According to PBEsol, the band of the O-H stretch of hydrogen-bonded OH bonded to Hf and Si (one mode per cell) at the reacting site before the step O-HfCl3* + N2H4 → O-HfCl2(NHNH2)* + HCl (earlier: HfCl4 binds at O-H and loses Cl as HCl) on (101) surface of α-cristobalite SiO2 with 4.9 Q³ silanols/nm² (computational cell 1.6 nm² in area) (remark: not checked against measurements) has an infrared intensity (per cell, field normal to the surface) of 1.8 km/mol. At the PBEsol level, the band of the symmetric Si-H stretch of SiH2 bonded to Si (one mode per cell) at the reacting site after the step Si2H6(g) → Si2H5* + H* (at the two atoms of one dimer (bare Si and bare Ge)) on clean Si(001)-(2×1) surface (computational cell 2.4 nm² in area) (remark: not checked against measurements; the product may have lower forms) shows an infrared intensity (per cell, field normal to the surface) of 0.2 km/mol. At the rev-vdW-DF2 level, the band of the bend of OH bonded to two Hf (the 3rd highest in wavenumber of 3 such; 3 modes per cell) at the reacting site before the step O-H* + HfCl4 → O-HfCl3* + HCl on OH-terminated monoclinic HfO2(001) (7.6 bridging OH nm⁻²) (computational cell 1.1 nm² in area) (remark: not checked against measurements; less sure, as it couples to atoms that were held) shows an infrared intensity (per cell, field normal to the surface) of 35 km/mol. According to rev-vdW-DF2, the band of the umbrella of CH3 bonded to N (4 modes per cell) at the reacting site after the step N-H* + HfCp(NMe2)3 → N-Hf(C5H5)(NMe2)2* + HNMe2 on (0001) face of beta-Si3N4 carrying 6.0 NH2 sites and 6.0 NH sites per nm² (computational cell 1.5 nm² in area) (remark: not checked against measurements; the product may have lower forms) has an infrared intensity (per cell, field normal to the surface) of 0.7 km/mol.